[RPBE on rescaled r²SCAN geometries] Ni₂Al₃ (P3̄m1, #164), V_Al–N complex, the lowest of the inequivalent Al sites, N next to 4 Al, one Ni atom moved from its own site to a site of Al (remark: not checked against measurements; the lowest interstitial has a host atom off its site, which may take a high barrier to reach; in the undisturbed crystal it would dissolve less, bind to vacancies more strongly and perhaps move faster; includes the vacancy's move to another kind of site): vacancy trapping energy of interstitial nitrogen neglecting zero-point energy (positive when trapping is favorable) = 0.80 eV, N–vacancy binding energy (relative to interstitial N, positive for attraction, with r2SCAN ZPE correction) = 0.80 eV